rhombohedral Fe3Ti2Ge2 (#160) / GGA-PBEsol / electronic density of states near the Fermi level (within about 0.4 eV) 0.885 states/eV per atom / DOS spin polarization near EF -46.70 % / max. atomic spin moment ms 1.091 μ_B
tetragonal Zn4CuIr3 (#139), (100) face, 8.4 Å thick film / HSE06 hybrid DFT (remark: doubtful: it includes the strain energy of another functional's geometry) / specific surface energy 1.73 J/m²
orthorhombic PdIrGe2 (#31), neutral interstitial B atom, periodic cell with 32 atoms / HSE06 hybrid DFT / electronic density of states near the Fermi level (within about 0.4 eV) 0.230 states/eV per atom
tetragonal In2AlPBi2 (#119) / HSE06 hybrid DFT / calculated band gap 0.00 eV